{"compound": "YRuIr", "space_group": "Imma", "system": "-1.5% biaxial strain in the (001) plane", "method": "DFT (r2SCAN)", "volume [Å³ per atom]": 17.6}
{"compound": "InMg2SnSr", "space_group": "I4mm, #107", "method": "DFT (LDA)", "density of states within about 0.2 eV of the Fermi level [states/eV per atom]": 0.255}
{"compound": "Ni7Rh", "space_group": "Fm-3m, #225", "method": "DFT (LDA)", "net magnetic moment [μB per atom]": 0.57}
{"compound": "Ag3Cl4Cu", "space_group": "I-42m, #121", "method": "hybrid DFT (HSE06)", "volume [Å³ per atom]": 25.6}
{"compound": "HfRu2In", "space_group": "Fm-3m", "method": "DFT (LDA)", "volume [Å³ per atom]": 15.9}
{"compound": "LiC2O2", "space_group": "C2/m", "system": "+2% biaxial strain in the (010) plane, other dimensions held", "method": "DFT (r2SCAN)", "remark": "without LO-TO splitting", "highest zone-center phonon frequency [cm⁻¹]": 1833}
{"compound": "CrFeW2", "space_group": "Fm-3m, #225", "method": "DFT (PBEsol)", "calculated band gap [eV]": 0.00}
{"compound": "MgZnTe2", "space_group": "I-42d", "system": "+1% biaxial strain in the (110) plane, other dimensions held", "method": "PET-OMAD-S (machine-learned potential)", "remark": "without LO-TO splitting", "highest zone-center phonon frequency [cm⁻¹]": 247}